Computed values

Task: estimate the HSE06 result for the Ni3Si4(11-20) surface (space group #166) (9.0 Å thick layer) (remark: doubtful: it includes the strain energy of another functional's geometry).
Answer: specific surface energy 1.71 J/m^2

Q: What does HISS give for the YGaGe(11-20) surface (space group #156) (4.1 Å thick layer) (remark: doubtful: it includes the strain energy of another functional's geometry)?
A: The specific surface energy is 1.08 J/m^2.

Task: estimate the PET-MAD-S 1.6 (machine-learned potential) result for the Sc3TiIr4(110) surface (space group #123) (8.7 Å thick layer).
Answer: specific surface energy 2.12 J/m^2

Q: What does optB88-vdW give for the vacancy-ordered double perovskite cesium tellurium chloride(111) surface (6.0 Å thick layer) (remark: doubtful: it includes the strain energy of another functional's geometry)?
A: The specific surface energy is 0.18 J/m^2.

Task: estimate the GAM result for the Sr2ScZrO6(010) surface (space group #14) (11.6 Å thick layer) (remark: doubtful: it includes the strain energy of another functional's geometry).
Answer: specific surface energy 0.90 J/m^2

Task: estimate the r²SCAN result for the HfTa2C2(010) surface (space group #71) (6.5 Å thick layer).
Answer: specific surface energy 2.32 J/m^2

Q: What does SOGGA give for the MgZr2Ti(110) surface (space group #123) (6.4 Å thick layer) (remark: doubtful: it includes the strain energy of another functional's geometry)?
A: The specific surface energy is 1.71 J/m^2.

Q: What does r2SCAN+D4 give for the GaAlP2(001) surface (space group #11) (12.9 Å thick layer)?
A: The specific surface energy is 0.53 J/m^2.

Task: estimate the r2SCAN+D4 result for the In6N3PAs2(10-10) surface (space group #157) (17.3 Å thick layer).
Answer: specific surface energy 0.23 J/m^2

Q: What does LDA give for the AuHf(001) surface (space group #129) (12.5 Å thick layer) (remark: doubtful: it includes the strain energy of another functional's geometry)?
A: The specific surface energy is 2.89 J/m^2.

Task: estimate the r²SCAN result for the hR24-tungsten triboride(10-10) surface (space group #166) (4.5 Å thick layer).
Answer: specific surface energy 3.59 J/m^2

Q: What does HSE06 give for the Ta7Ir6(10-11) surface (space group #166) (4.5 Å thick layer) (remark: doubtful: it includes the strain energy of another functional's geometry)?
A: The specific surface energy is 3.04 J/m^2.

Task: estimate the WC result for the Hf4TiN4(001) surface (space group #87) (9.0 Å thick layer) (remark: doubtful: it includes the strain energy of another functional's geometry).
Answer: specific surface energy 1.83 J/m^2

Q: What does r²SCAN give for the ZrNbRuC(11-20) surface (space group #187) (6.2 Å thick layer)?
A: The specific surface energy is 2.22 J/m^2.

Task: estimate the PET-OMat-S (machine-learned potential) result for the (11-20) surface of TaNbInC (space group P-6m2) (7.9 Å film).
Answer: specific surface energy 2.19 J/m^2

Q: What does HSE12s+SOC give for the InSn3Bi(100) surface (space group #11) (7.7 Å thick layer) (remark: doubtful: it includes the strain energy of another functional's geometry)?
A: The specific surface energy is 0.28 J/m^2.

Task: estimate the PET-OMAD-S (machine-learned potential) result for the Cu2Zn3(100) surface (space group #43) (8.7 Å thick layer).
Answer: specific surface energy 1.07 J/m^2

Q: What does HISS give for the SrZrPd2(110) surface (space group #123) (4.8 Å thick layer) (remark: doubtful: it includes the strain energy of another functional's geometry)?
A: The specific surface energy is 0.84 J/m^2.

Task: estimate the PET-OMAD-S+D3(BJ) (machine-learned potential) result for the (010) surface of Rb2ZnGe (space group Cmcm) (7.8 Å film).
Answer: specific surface energy 0.51 J/m^2

Q: What does r2SCAN+D3(BJ) give for the MgZn2S2Se(100) surface (space group #44) (3.9 Å thick layer)?
A: The specific surface energy is 0.55 J/m^2.

Q: What does PET-MAD-S 1.6 (machine-learned potential) give for the Mg3Ir2CuIn3(10-10) surface (space group #189) (6.6 Å thick layer)?
A: The specific surface energy is 1.40 J/m^2.

Q: What does optPBE-vdW give for the SrAu2AgZn2(11-20) surface (space group #164) (8.9 Å thick layer) (remark: doubtful: it includes the strain energy of another functional's geometry)?
A: The specific surface energy is 0.83 J/m^2.

Task: estimate the r²SCAN result for the RaPbTeO6(11-20) surface (space group #149) (5.5 Å thick layer).
Answer: specific surface energy 0.83 J/m^2

Q: What does rev-vdW-DF2 give for the (110) surface of V3Mo (space group Cmcm) (14.6 Å film) (remark: doubtful: it includes the strain energy of another functional's geometry)?
A: The specific surface energy is 3.02 J/m^2.

Q: What does SevenNet-l3i5 (machine-learned potential) give for the MgPt2Ni(100) surface (space group #139) (3.9 Å thick layer)?
A: The specific surface energy is 1.60 J/m^2.

Task: estimate the BLYP result for the (010) surface of Ba2SrAg (space group Pnma) (5.5 Å film) (remark: doubtful: it includes the strain energy of another functional's geometry).
Answer: specific surface energy 0.44 J/m^2

Q: What does GGA-PBEsol give for the (10-10) surface of PdZn5 (space group P-62m) (16.3 Å film)?
A: The specific surface energy is 1.06 J/m^2.

Q: What does GGA-PBEsol give for the RbAuSe(100) surface (space group #63) (10.1 Å thick layer)?
A: The specific surface energy is 0.18 J/m^2.

Task: estimate the HSE06 result for the ScAl5N6(10-10) surface (space group #157) (4.8 Å thick layer).
Answer: specific surface energy 2.40 J/m^2

Q: What does AM05 give for the MgHg4Se5(100) surface (space group #119) (4.3 Å thick layer) (remark: doubtful: it includes the strain energy of another functional's geometry)?
A: The specific surface energy is 0.24 J/m^2.

Q: What does PET-OMAD-S (machine-learned potential) give for the HfZr2Rh3(001) surface (space group #71) (14.9 Å thick layer)?
A: The specific surface energy is 1.52 J/m^2.

Task: estimate the GAM result for the Y3Sc2InN6(010) surface (space group #65) (21.3 Å thick layer) (remark: doubtful: it includes the strain energy of another functional's geometry).
Answer: specific surface energy 0.83 J/m^2